First-principles data

Formula & Case & Theory & Remark & Result \\
\hline
amorphous In-Ga mixed oxide with a molar In-to-Ga ratio of 1:1 & O atom (bonded to 2 In and 1 Ga; 3.16 Å from the defect) at an O vacancy holding one H (charge +1; as H on metal; the missing O was bonded to 3 In; nearest metals In at 2.0 Å, In at 2.2 Å, In at 2.5 Å, Ga at 3.4 Å and In at 3.4 Å) & DFT (r2SCAN) & not checked against measurements; a learned potential made the glass; without the cell's charged background, about 0.2 eV higher per unit of positive charge; with the core hole its sign may differ & initial-state ΔBE(O 1s) vs. the O mean in the defect-free film -0.41 eV; initial-state chemical shift of the O 1s XPS binding energy from the same atom's defect-free value 0.04 eV \\
S(ads) on amorphous SiO$_{2}$, OH coverage 4.1 groups/nm² & coverage of 0.69 nm⁻² & ωB97M-V//r²SCAN+rVV10 & the same calculation in r2SCAN+rVV10 missed its lab check; one small patch, and a learned potential made the glass; the surface is metastable, as it has a lower form; a bond of the surface opens & adsorption energy E$_{ads}$ (negative = exothermic) -1.53 eV \\
gas-phase ion-pair formation e⁻ + InHEt → InEt⁺ + H⁻ + e⁻ & - & ωB97M-V//ωB97X-D3(BJ) & not checked against measurements & 0 K thermochemical threshold energy 7.67 eV \\
gaseous 1,3-butadiene & C atom (bonded to 2 H and C; one of 2 alike), isolated molecule & r²SCAN on r²SCAN+rVV10 geometries & - & net Bader charge of the carbon atom in the ground state -0.06 e; Bader charge of C with the core hole (hole charge included) -1.21 e \\
elementary step COOH* + * → CO$_{2}$* + H* on Ni(111) & - & rev-vdW-DF2 & not checked against measurements & reaction energy at infinite separation of the adsorbed species -0.15 eV \\
gas-phase reaction Mo(NtBu)2Me2 → Mo(NtBu)2Me + Me & - & r²SCAN-D4//PBE0-D3(BJ) & - & bond-breaking enthalpy at 298 K 278.6 kJ/mol \\
the gas-phase dissociation RhCp(CO)(OH2)⁺ → RhCp(OH2) + CO⁺ & - & ωB97M-V//ωB97X-D3(BJ) & not checked against measurements & energy change on dissociation at 0 K 9.89 eV \\
the reaction Hdmpd* → dmpd* + H* on Ru(0001) & Hdmpd: 2,4-dimethyl-1,3-pentadiene, dmpd: 2,4-dimethylpentadienyl & r²SCAN+rVV10//rev-vdW-DF2 & the same calculation in rev-vdW-DF2 missed its lab check & activation energy (E$_{a}$) relative to the adsorbed reactant state 0.45 eV; transition-state energy relative to the gas-phase reactant -2.55 eV \\
Si(100)-(2×1), with one Cl on each dimer atom & surface Cl atom (bonded to Si of the adsorbate; 3.6 Å above the adsorbate-free surface's top heavy atom) beside reacted Si2H6 (split into ClH3Si (with Cl from the slab, with no bond to the surface) and SiH3 (on Si)), coverage 0.85 per nm² & r²SCAN ΔSCF on r²SCAN+rVV10 geometries & its lab check passed, but had no case like this; other products may be lower & chlorine 2p3/2 ionisation energy referred to the adsorbate-free surface's vacuum level after calibration against a single measured line 205.18 eV \\
amorphous Si$_{3}$N$_{4}$ bearing 4.3 NH$_{2}$ groups and 4.3 NH groups per square nanometer & C atom (in C4F5; bonded to 2 C and F; C-C 1.35 to 1.43 Å, C-F 1.36 Å) of reacted hexafluorobutadiene (split into C4F5 (on N) and F (on Si)), surface coverage 0.86 nm⁻² & HSE06 ΔSCF on r²SCAN+rVV10 geometries & its lab check passed, but had no case like this; one small patch, and a learned potential made the glass; the surface is metastable, as it has a lower form; other products may be lower & carbon 1s ionisation energy referred to the adsorbate-free surface's vacuum level after calibration against a single measured line 290.64 eV \\
anatase TiO2 with 2 In for Ti and 2 interstitial Li in 8 formula units & lowest arrangement found, stress-free, space group P1, the ideal anatase cell's axes a ≤ b & PBEsol on r²SCAN+rVV10 geometries & this method missed its lab check & optical relative permittivity parallel to a 5.58; electronic dielectric constant ε$_{∞}$ along b 5.44; high-frequency relative permittivity parallel to the c axis 5.29 \\
(Dy, F) co-doped rutile TiO$_{2}$ with 1 Dy replacing Ti and 1 F replacing O in 8 formula units & minimum-energy arrangement among those tried, cell and ions relaxed to zero stress, Cm, a ≤ b along the undistorted rutile axes, single-domain state, fixed cell, 0 K & DFT-LDA & the same calculation in r2SCAN+rVV10 missed its lab check; a very soft mode makes the permittivity uncertain along one axis; the cell is polar, so this may be a frozen ferroelectric's response; its symmetry isn't settled; undoped rutile TiO2 comes out much too soft & static relative permittivity ε$_{r}$ (lowest principal value) 37.3; principal static dielectric constant ε$_{2}$ (ε$_{1}$ ≤ ε$_{2}$ ≤ ε$_{3}$) 63.1; lower bound on the highest principal static permittivity 110 \\
Ir(111) surface with a 1/4 ML (2×2) oxygen overlayer in fcc hollow sites & C atom (bonded to 3 H and Al; one of 2 alike) of intact adsorbed AlMe2Cl, surface coverage 0.98 nm⁻² & RPBE ΔSCF on r²SCAN+rVV10 geometries & not checked against measurements; at best metastable, as a reacted form is lower & C 1s XPS chemical shift vs. gas-phase Al(CH3)2Cl (its C bonded to 3 H and Al), corrected by adding the work function of the surface without the adsorbate -1.78 eV \\
4H-silicon carbide & Mg replacing Si neighboring a Si vacancy, 4H polytype, charge +1, spin 3/2, on the quasi-cubic site of Si and the quasi-cubic site of Si, about C1 symmetry, nucleus: Si with 4 C at 1.84 to 1.89 Å, 1.84 Å from the atom with the most spin & DD-PBE0 on HSE06 geometries & a state with opposed spins is lower; the ground state is unsure; the isotropic part lacks core polarization & ²⁹Si isotropic hf coupling (A$_{xx}$ + A$_{yy}$ + A$_{zz}$)/3 11.0 MHz; ²⁹Si anisotropic HFCC A$_{aniso}$ (A∥ = A$_{iso}$ + 2A_aniso) 0.24 MHz \\
aqueous cleavage of the Si-N bond of Si(OH)2-NH in the ring Si(OH)2NH(SiH2NH) (a cluster model of silicon nitride) by F⁻ & associative pathway, 3 additional explicit waters, etchant concentration 1 mol/L & ωB97M-V/SMD//B3LYP-D4 & this method missed its lab check; ωB97M-V's Si-N barriers are far below those from measured etch rates & gas-phase electronic component of the free-energy barrier at 25 °C -98.3 kJ/mol; continuum solvation component of the Gibbs free energy barrier at 25 °C 61.1 kJ/mol; ZPE contribution to ΔG‡ at 25 °C 12.8 kJ/mol; ΔH‡_thermal (25 °C, excl. ZPE) -3.6 kJ/mol; −TΔS‡ at 25 °C 62.1 kJ/mol \\
cyclo[C(CHCH$_{3}$)CHCHCHCH]* + O* → cyclo[C(CHCH$_{2}$)CHCHCHCH]* + OH* on Mo(110) & - & RPBE//rev-vdW-DF2 & not checked against measurements & reaction energy at infinite separation of the adsorbed species 0.44 eV \\